Calculated properties

[rev-vdW-DF2] atomic S on the ferromagnetic Ni(111) surface, 2.1 S atoms/nm², most stable site: maximum atomic displacement d_max in the host = 0.07 Å, deformation energy E_def of the host lattice = 0.07 eV
[r2SCAN+rVV10] polar orthorhombic (Pca21) Hf0.5Zr0.5O2 with Ag on 6.25% of the cation sites and compensating vacancies on 4.69% of the O sites, stress-free, one quasi-random Hf15Zr15Ag2O61 cell, lowest unconstrained path found for polarization reversal in 32 formula units: transition-state cell volume normalised by the number of cation sites = 33.78 Å^3, calculated band-gap energy (at the transition state) = 2.94 eV
[harmonic transition-state theory on rev-vdW-DF2] H loss from adsorbed (CH3)3CNH2 to give CH3C(CH2)(CH3)NH2* and H* on Ir(111) after preadsorption of 1.9 C5H5 per nm², slab cell with a surface area of 1.61 nm² (remark: this method missed its lab check on clean surfaces' barriers; the layer has a lower arrangement that the search missed; may be too fast, as any rise to the separated fragments isn't counted): log10(k1/s⁻¹), forward step, T = 200 °C = 4.2, log10(k1/s⁻¹), forward step, T = 300 °C = 5.6, log10(k1/s⁻¹), forward step, T = 400 °C = 6.6
[r2SCAN on r2SCAN+rVV10 geometries] pristine anatase TiO2(101), surface O atom (bonded to 3 Ti, and to Zr of the adsorbate; 0.8 Å below the adsorbate-free surface's top heavy atom) beside intact adsorbed ZrCl4, areal coverage of 0.86 per square nanometer: ground-state q_Bader(O) = -1.22 e, Bader charge on core-ionised O, counting the hole's positive charge = -0.79 e
[r2SCAN-D4//rev-vdW-DF2] solid Fe(phen)2(CNS)2, molecular crystal, space group Pbcn, 4 formula units per primitive cell (remark: the same calculation in rev-vdW-DF2 missed its lab check on differences between like compounds): ΔE_sub (static, no vibrations) = 260.8 kJ mol⁻¹, approximate solid-to-gas enthalpy change at 298 K (static energy change − 2RT) = 255.9 kJ mol⁻¹, change in D4 dispersion energy on sublimation (static, gas minus crystal) = 126.2 kJ mol⁻¹
[r2SCAN+rVV10] capacitor at V = 0 (film: wurtzite Al0.67Sc0.33N (0001), both electrodes: TiN (111) with Ti termination), 8 cation planes thick, ordered alloy with zigzag chains of the rarer cation, rock-salt TiN strained to fit the film, abrupt single-domain model, with Ru in place of the metal of the electrode's first plane at its top interface, polarized away from the top interface, planes counted from the interface that the polarization points away from (remark: not checked against measurements; the electrode is strained by up to 5.6%; an electrode reconstructed): average atoms-in-molecules (AIM) charge per cation in cation layer 1 = 2.22 e, average atoms-in-molecules (AIM) charge per cation in cation layer 2 = 2.23 e, average atoms-in-molecules (AIM) charge per cation in cation layer 3 = 2.23 e, average atoms-in-molecules (AIM) charge per cation in cation layer 4 = 2.23 e, average atoms-in-molecules (AIM) charge per cation in cation layer 5 = 2.23 e, average atoms-in-molecules (AIM) charge per cation in cation layer 6 = 2.23 e
[TASK on r2SCAN+rVV10 geometries] polar Pca2_1 Hf0.5Zr0.5O2(001) slab between the Ti faces of two TiN(111) electrodes shorted together, 8 cation planes thick, ordered alloy, rock-salt TiN strained to fit the film, abrupt single-domain model, polarization counted from cubic fluorite, with W in place of the metal of the electrode's first plane at its top interface (remark: not checked against measurements): ΦBn(P↑) − ΦBn(P↓), averaged over both interfaces = 0.51 eV
[HSE06 hybrid DFT] zinc-blende SiGe, Au-for-Si substitution (Au_Si), an ordered alloy, charge 0, spin 1/2, about Cs symmetry, nucleus: Si with 4 Ge at 2.38 to 2.41 Å, 2.38 Å from the atom with the most spin, mean of 2 alike (remark: not the lowest state that a search found; the ground state is unsure; sensitive to the k-mesh; the isotropic part lacks core polarization): smallest-magnitude principal value of the ²⁹Si hyperfine tensor = -6.70 MHz, median-magnitude eigenvalue of A(²⁹Si) = -8.01 MHz, largest-magnitude principal component of A(²⁹Si) = -20.5 MHz
[r2SCAN+rVV10] pyridine adsorbed on AlN(0001), with three F for every four top Al atoms, coverage 1.00 per nm², intact (remark: the slab has an unscreened polarization field; a bond of the surface opens): surface deformation energy = 1.11 eV, adsorbate contribution to the deformation energy = 0.05 eV, interaction energy of adsorbate and substrate frozen in their adsorbed geometries = -3.59 eV, nonlocal dispersion contribution to the adsorption energy = -0.32 eV
[r2SCAN meta-GGA] Br-modified Ru(0001) (1.3 Br nm⁻² added to the bare surface), recoil ejection of Br from the surface, outermost surface Br, 3-fold coordinated to Ru, kicked straight out along the normal, lateral cell area 0.76 nm², 0 K: mean Br-Ru bond length between it and the substrate before the kick = 2.61 Å, q_Bader of the kicked Br (before the kick) = -0.35 e, average net atomic charge (Bader) per Ru atom bonded to it before the recoil is applied = 0.04 e
[r2SCAN meta-GGA] non-crystalline In–Ga–Zn oxide with [In]:[Ga]:[Zn] = 1:2:1, O atom (bonded to 1 In and 2 Ga; 3.58 Å from the defect) at an O vacancy holding one H (charge +1; as H on metal; the missing O was bonded to 1 In, 1 Ga and 1 Zn; nearest metals Zn at 2.0 Å, Ga at 2.0 Å, In at 2.9 Å, Ga at 3.1 Å and Ga at 3.2 Å) (remark: such values missed their lab check; a learned potential made the glass; the sign means little, as η is near 1): C_Q (e²qQ/h) of ¹⁷O = -3.77 MHz, EFG tensor asymmetry = 0.93
[r2SCAN on HSE06 geometries] zircon-type hafnium silicate, La–vacancy complex (La_Hf–V_O), charge -2, spin 1/2, about Cs symmetry, nucleus: O with 1 Si at 1.60 Å, 1 Hf at 2.06 Å and 1 La at 2.62 Å, 4.63 Å from the atom with the most spin (remark: in a test radical the isotropic part was over 25% off the all-electron value): isotropic ¹⁷O HFCC = -6.59 MHz, anisotropic ¹⁷O hyperfine coupling constant b (A∥ = a + 2b) = -0.73 MHz
[RPBE//r2SCAN+rVV10] Al(111) surface, no adsorbates or surface termination groups, reaction Cl* + AlMe2* → AlMe2Cl (ligand's removal by a reducing agent's fragment; following AlMe2Cl → AlMe2* + Cl*; the grafted Al is bonded to two Al of the surface), in-plane supercell area 1.10 nm² (remark: not checked against measurements): ΔE to the non-interacting products (reaction energy) = -0.23 eV, pre-desorption reaction energy (to adsorbed products) = -0.31 eV, desorption energy of the volatile product = 0.09 eV
[r2SCAN meta-GGA] silicon carbodiimide nitride (Si2CN4) [Aea2], vanadium-for-C substitution: QTAIM charge of the V atom with the defect in the +2 charge state = 1.94 e, QTAIM charge of the V atom with the defect in the +1 charge state = 1.92 e, QTAIM charge of the V atom with the defect in the 0 charge state = 1.73 e, QTAIM charge of the V atom with the defect in the -2 charge state = 1.69 e, QTAIM charge of the V atom with the defect in the -3 charge state = 1.84 e
[r2SCAN meta-GGA] interstitial Rh in amorphous Na2Si2O5, charge state q = +2, lowest-energy site per supercell, averaged over supercells (remark: this method missed its lab check; a learned potential made the glass): nearest-neighbour distance from Rh = 1.98 Å
[r2SCAN+rVV10] α-AlF3(01-12) at its fivefold-coordinated site, reaction Al(dmae)* + 2 F* → Al vacancy + AlF2(dmae)(g) (dmae = 2-dimethylaminoethoxide) at a top Al atom (originally bonded to 5 F), 1.92 nm² slab cell (remark: not checked against measurements): energy cost of releasing the etch product from the surface into the gas phase = 5.77 eV